Compound & Symmetry & Case & Theory & Remark & Result \\
\hline
wurtzite aluminium nitride & P6₃mc & Be–vacancy defect pair (Be_Al–V_N), charge -1, spin 1/2, about Cs symmetry, nucleus: N with 4 Al at 1.88 to 1.90 Å, 1.9 Å from the atom with the most spin & r2SCAN on HSE06 geometries & in a test radical the isotropic part was over 25% off the all-electron value & isotropic ¹⁴N hyperfine coupling a 18.8 MHz; axial ¹⁴N hyperfine coupling b (A∥ = a + 2b) 1.56 MHz \\
amorphous In-Zn oxide (In:Zn = 1:1) & - & O atom (bonded to 1 In and 3 Zn; 3.87 Å from the defect) at an O vacancy holding one H (charge -1; as H on metal; the missing O was bonded to 1 In and 3 Zn; nearest metals Zn at 2.2 Å, Zn at 2.2 Å, Zn at 2.2 Å, In at 2.3 Å and Zn at 2.7 Å) & LAK on r2SCAN geometries & such values missed their lab check; a learned potential made the glass; it may ionize in a larger cell; metals trap two of the electrons, and in HSE06 such forms are almost never as stable as charge +1 & quadrupole coupling C_Q of ¹⁷O 1.73 MHz \\
a (110) superlattice of perovskite BaTiO3 and BaSnO3 & - & 2 and 2 cation planes in turn, stress-free, space group Pma2, pseudocubic axes a ≤ b, single domain at 0 K and fixed strain & PBEsol & the same calculation in r2SCAN+rVV10 missed its lab check; the cell is polar, so this may be a frozen ferroelectric's response & mean static permittivity 42.4; static permittivity normal to the layers 36.3; static permittivity along a 52.3; static permittivity along b 52.3; static permittivity along c 22.6 \\
planar-constrained hexagonal h-ZnO with 4.17% of the cations replaced by Li and 4.17% by Y & - & σ = 0, single SQS configuration, Zn₄₄Li₂Y₂O₄₈ & HSE06 on r2SCAN+rVV10 geometries & this method missed its lab check & computed band gap (counting any defect levels) 2.70 eV \\
the gas-phase oxidative addition WCp2 + CH3OH → WH(CH3O)Cp2 & - & - & transition-state theory with Eckart tunneling on ωB97M-V//ωB97X-D3(BJ) & this method missed its lab check on rates; needs a change of spin, so may be far slower; another path, which needs no crossing of spins, may set the rate; may be far slower at low pressure; strong spin-orbit coupling is left out & log10 of the reaction probability per collision (100 °C, singlet path, high-pressure limit) -9.3; log10 of the reaction probability per collision (200 °C, singlet path, high-pressure limit) -8.6; log10 of the reaction probability per collision (300 °C, singlet path, high-pressure limit) -8.0; log10 of the reaction probability per collision (400 °C, singlet path, high-pressure limit) -7.6 \\
Cu (copper) & Fm3̄m & random substitution of copper by niobium, concentration of 2.9 per 100 host sites, no thermal vibrations, isotropic average & PBEsol + Kubo-Greenwood & - & residual resistivity 39.8 μΩ cm; residual resistivity per defect concentration 14 μΩ cm per % of sites \\
monoclinic zirconium(IV) oxide & - & Os at the Zr position (Os_Zr), charge +3, spin 1/2, about C1 symmetry, nucleus: Os with 7 O at 1.82 to 2.20 Å, part of the defect and with the most spin & PBEsol on HSE06 geometries & transition-metal guests' couplings missed their lab check; the orbital term is left out, and may be large; the isotropic part lacks core polarization & axial ¹⁸⁹Os hyperfine coupling b (A∥ = a + 2b) 72.6 MHz \\
TaSi₂ (tantalum disilicide) & P6₂22 & unsupported (101̄1) film with a thickness of 1.13 nm, made, 29 atomic layers, symmetric Si termination, as-cut d12 = 0.67 Å to the subsurface Si layer, T = 300 K, I ∥ [12̄10] & PBEsol on rescaled r2SCAN geometries & not checked against measurements & ballistic conductance per width (Fermi level shifted by -0.2 eV) 4.41 G₀/nm; ballistic conductance per width (Fermi level shifted by -0.1 eV) 3.71 G₀/nm; ballistic conductance per width (Fermi level shifted by +0.1 eV) 2.99 G₀/nm; ballistic conductance per width (Fermi level shifted by +0.2 eV) 2.20 G₀/nm \\
aqueous cleavage of the Si-H bond of SiH2(NH2)-H (a cluster model of hydrogen-rich nitride or polysilazane) by F⁻ & - & 3 additional explicit water molecules, 1 M etchant, associative mechanism & r2SCAN-D4/SMD//B3LYP-D4 & this method missed its lab check & Gibbs energy barrier at 25 °C (largest rise from the reactants or any minimum reached first) 55.2 kJ/mol; log10 of the Eyring rate per bond in s⁻¹ (25 °C, 1 mol/L of etchant) 3.1 \\
β-trisilicon tetranitride & - & Zn interstitial (Znᵢ), defect charge q = 0, orientation-averaged & HSE06 (partly with r2SCAN force constants) + T-matrix and Boltzmann transport & the same calculation in r2SCAN missed its lab check; this method makes the pure crystal's conductivity far too high; rough, as an atom is too loosely held to be harmonic & lattice thermal conductivity at 300 K (1e17 defects/cm³) 204 W/(m K); lattice thermal conductivity at 300 K (1e18 defects/cm³) 202 W/(m K); lattice thermal conductivity at 300 K (1e19 defects/cm³) 184 W/(m K); lattice thermal conductivity at 300 K (1e20 defects/cm³) 117 W/(m K); lattice thermal conductivity at 300 K (1e21 defects/cm³) 45.0 W/(m K) \\
InGaZnO₄ (indium gallium zinc oxide) & P2/m & W–O defect pair (W_In–Oᵢ), with an ordered cation distribution, In sublattice site surrounded by 6 O at 2.19 Å on average, net spin moment 1 μB when the charge is +2 and 0 μB when it is +1, in a metastable geometry when it is +2 & r2SCAN & one charge is never the lowest (negative U); one charge would lose its carrier to a band; such barriers missed their lab check, and real ones can be far lower & classical capture barrier from the configuration-coordinate curves (electron capture at charge +2) 0.07 eV; classical capture barrier from the configuration-coordinate curves (hole capture at charge +1) 0.50 eV \\
bare Co(0001) & - & ordered monolayer of the carboxylic acid C13H10O2 (R-COOH → RCOO* + ½ H2, R = biphenyl-4-yl) & rev-vdW-DF2 & this kind of calculation missed its lab check & packing density with the lowest energy per molecule (out of 3.17, 3.81 and 4.76) 4.76 molecules/nm² \\
Al (aluminium) & Fm3̄m & random substitution of aluminum by palladium, concentration of 12.0 per 100 host sites, no thermal vibrations, isotropic average & LDA + Kubo-Greenwood on PBEsol geometries & - & residual resistivity 24.3 μΩ cm; residual resistivity per defect concentration 2.0 μΩ cm per % of sites \\
aqueous [Mn(C5H7O2)(OH)(H2O)2] & - & distorted trigonal bipyramidal, sextet, ligand bound by 2 carbonyl O; ligand, in any protonation state: acetylacetonate & ωB97M-V/SMD//B3LYP-D4 with no outer waters & - & intrinsic atomic orbital charge on Mn 1.42 e; intrinsic atomic orbital charge on the acetylacetonate ligand -0.76 e; intrinsic atomic orbital charge on the hydroxide ligand -0.80 e; mean intrinsic atomic orbital charge per water ligand 0.07 e; intrinsic atomic orbital charge on the most positive H 0.432 e; spin population on Mn 4.77 \\
an O vacancy with added 2 H near the interface of Al2O3 on In0.5Ga0.5As(110) & - & 0.3 Å into the amorphous Al2O3 from interface 1, the upper (110) face of In0.5Ga0.5As against Al2O3 & HSE06 & one site in one model & net spin moment (charge state +1) 1 μB; largest Hirshfeld spin of one atom, on As (charge state +1) 0.72 μB \\
gallium zinc oxide (amorphous, 1 Ga per 1 Zn) & - & O atom (neighbours Ga at 1.84 Å (which has 4 O), Ga at 1.90 Å (4 O), Ga at 1.91 Å (4 O); 2.87 Å from the defect) at an O vacancy holding one H (charge +1; as H on metal; the missing O was bonded to 1 Ga and 2 Zn; nearest metals Zn at 1.6 Å, Zn at 1.9 Å, Ga at 2.8 Å, Ga at 3.2 Å and Ga at 3.4 Å) & HSE06 ΔSCF on r2SCAN geometries & not checked against measurements; a learned potential made the glass; includes a lasting rearrangement of the glass; without the cell's charged background, about 0.2 eV higher per unit of positive charge & core-level O 1s binding-energy shift (relative to its element's mean in the defect-free film) 0.65 eV \\
AuAl₂ (gold dialuminide) & Fm3̄m & Mo diffusion by exchange with a vacancy, on the Al sublattice, in a pair with one Al vacancy & RPBE on r2SCAN geometries & not checked against measurements; activation energies built on it missed their lab check & top of the highest hop in which the guest moves (above the lowest guest-vacancy pair) 2.32 eV \\
CH₃CH(CH₂)CH₃ transfer from adsorbed Al(CH₃CH(CH₂)CH₃)F to the Al/Ru-terminated RuAl(110) surface leaving adsorbed AlF & - & - & rev-vdW-DF2 & this method missed its lab check & activation barrier from the adsorbed reactant 0.05 eV \\
cleavage of SiH₂I₂* into SiHI₂* + H* on a δ-Ni₂Si(100) slab (cell axes b < a < c) terminated by Ni and pre-covered by 5.7 I per nm² & - & surface cell area 1.05 nm² & harmonic transition-state theory on optB88-vdW//rev-vdW-DF2 & the same calculation in rev-vdW-DF2 missed its lab check on clean surfaces' barriers & log10 of the backward rate constant in s⁻¹ (300 °C, per site at unit coverages) 8.6; log10 of the reaction probability per collision from the gas (300 °C, if the layer doesn't block it) 0.0 \\
Zn-substituted BeO in the layered hexagonal phase, kept flat, with Zn at 16.7% cation-site occupancy & - & σ = 0, single SQS configuration, Be₄₀Zn₈O₄₈ & r2SCAN & not checked against measurements & lattice constant a 2.782 Å; lattice constant c 5.321 Å \\
elementary step SiH₂I₂* → SiHI₂* + H* on the Si termination of tetragonal MoSi₂(112) at 8.1 nm⁻² Cl precoverage & - & surface cell area 1.24 nm² & RPBE//rev-vdW-DF2 & the layer has a lower arrangement that the search missed; the surface itself rearranges; the layer rearranges into a higher form than its reference, and a lower one may exist; may include a further rebuilding of the surface & energy of the transition state relative to the gas-phase reactant 3.33 eV \\
amorphous SiO₂ (densified) containing one interstitial Rh atom & - & q = +1 e, Fermi level in mid-gap, arithmetic mean over the global-minimum sites of the cells & HSE06 on r2SCAN geometries & not checked against measurements; the glass is a bond-switching model & solution energy (against a free Rh atom) -1.74 eV \\
reaction Co(acac)2* → Co(CH3C(O)CHC(CH2)O)(acac)* + H* on Co/Si-terminated CoSi(100) precovered with 1.9 acac per nm² & - & 1.56 nm² cell, acac: acetylacetonate & harmonic transition-state theory on optB88-vdW//rev-vdW-DF2 & the same calculation in rev-vdW-DF2 missed its lab check on clean surfaces' barriers; may be too fast, as any rise to the separated fragments isn't counted & log10 of the forward rate constant in s⁻¹ (200 °C) 0.8; log10 of the forward rate constant in s⁻¹ (300 °C) 2.7; log10 of the forward rate constant in s⁻¹ (400 °C) 4.0 \\
free-standing (1̄11) slab of monoclinic (P21/c) HfO₂ with 6 cation layers & - & unpassivated, 44 Å² cell containing 1 Be_Hf and 1 oxygen vacancy, dopants in the first cation layer at the surface & r2SCAN+rVV10 & not checked against measurements & mean change on doping in the bond vectors of cation layer 1 (counted from the face near the dopants) 0.64 Å; mean change on doping in the bond vectors of cation layer 2 (counted from the face near the dopants) 0.08 Å; mean change on doping in the bond vectors of cation layer 3 (counted from the face near the dopants) 0.03 Å; mean change on doping in the bond vectors of cation layer 4 (counted from the face near the dopants) 0.01 Å; mean change on doping in the bond vectors of cation layer 5 (counted from the face near the dopants) 0.01 Å; mean change on doping in the bond vectors of cation layer 6 (counted from the face near the dopants) 0.01 Å \\
Si-H scission by NH₂O⁻ (aq., Si(OSiH₃)(SiH₃)₂-H cluster for native Si oxide) & - & 3 additional explicit water molecules, 1 M etchant, associative mechanism & r2SCAN-D4/SMD//B3LYP-D4 & this method missed its lab check & Gibbs energy of the first transition state relative to the separated reactants (Si-O forms and H transfer, 25 °C) 12.8 kJ/mol; Gibbs energy of the intermediate relative to the separated reactants (adduct, 25 °C) -19.9 kJ/mol; Gibbs energy of the second transition state relative to the separated reactants (Si-H breaks and H transfer, 25 °C) 37.0 kJ/mol; Gibbs energy of the product complex relative to the separated reactants (25 °C) -77.5 kJ/mol \\
Ge(100)-(2×1), with one OH and one H on each dimer, and every OH on the same side of the row & - & reaction O-H* + SiH2Cl2 → O-SiH2Cl* + HCl (first ligand exchange), 1.28 nm² cell & RPBE//r2SCAN+rVV10 & r2SCAN+rVV10 missed its lab check on barriers & activation barrier (largest rise from a minimum to a saddle) 0.46 eV; transition-state energy (relative to the separated reactants) 0.71 eV; reverse barrier (largest rise from a minimum to a saddle) 0.42 eV; overall barrier (largest rise from any state to a later one, desorption included) 0.71 eV \\
the reaction CO* → C* + O* on Al-terminated γ-TiAl(110) precovered with 17.5 Al per nm² & - & 1.37 nm² cell & harmonic transition-state theory on r2SCAN+rVV10//rev-vdW-DF2 & the same calculation in rev-vdW-DF2 missed its lab check on clean surfaces' barriers; the slab's lower magnetic state isn't used & log10 of the forward rate constant in s⁻¹ (200 °C) 12.2; log10 of the forward rate constant in s⁻¹ (300 °C) 12.3; log10 of the forward rate constant in s⁻¹ (400 °C) 12.4; log10 of the backward rate constant in s⁻¹ (300 °C, per site at unit coverages) -3.5; log10 of the reaction probability per collision from the gas (300 °C) 0.0 \\
monolayer Al₂S₂Se in the α-In₂Se₃ structure with atomic sequence S–Al–Se–Al–S from bottom to top & - & in a form that is polar, but stacked as AbBaC, on the polar form's lattice & PBEsol & not checked against measurements & energy relative to the polar form -9.17 meV per 5-atom cell \\
wet-etch step in which aqueous H₃O⁺ breaks the Si-Br bond of Si(SiH₃)₃-Br (a model cluster for silicon previously etched with a halogen) by acid hydrolysis & - & 3 additional explicit water molecules, 1 M etchant, associative mechanism & ωB97M-V/SMD//B3LYP-D4 & this method missed its lab check; rough, as its top isn't a saddle; probably too high, as the hydronium must stay beside the bond & zero-point part of the Gibbs energy barrier at 25 °C 5.4 kJ/mol; thermal enthalpy part of the Gibbs energy barrier at 25 °C -5.2 kJ/mol \\
gas-phase oxidative addition Rh(EtCp) + H2O → RhH(EtCp)(OH) & - & - & ωB97X-D3(BJ) & - & activation entropy at 298 K and 1 bar (from separated reactants, singlet path) -162.4 J/(mol K); zero-point contribution to the activation enthalpy (from separated reactants, singlet path) -2.1 kJ/mol \\
polar orthorhombic (Pca21) ZrO2 with Sc on 6.25% of the cation sites and Mo on 3.12% of the cation sites & - & stress-free, one quasi-random Zr29Sc2MoO64 cell, uniform polarization reversal with oxygen crossing the cation planes, through Pbcm & PBEsol & the same calculation in r2SCAN+rVV10 missed its lab check; real films switch at far lower fields & intrinsic coercive field from the path's steepest slope (forward) 14.4 MV/cm; intrinsic coercive field from the path's steepest slope (backward) 14.5 MV/cm \\
planar-constrained hexagonal h-AlN with 12.5% of the cations replaced by Li and 12.5% by P & - & σ = 0, single SQS configuration, Al₃₆Li₆P₆N₄₈ & r2SCAN+rVV10 & - & effective coordination number of Al 4.3; mean bond length of Al 1.921 Å; effective coordination number of P 4.2; mean bond length of P 1.725 Å; effective coordination number of Li 4.6; mean bond length of Li 2.047 Å \\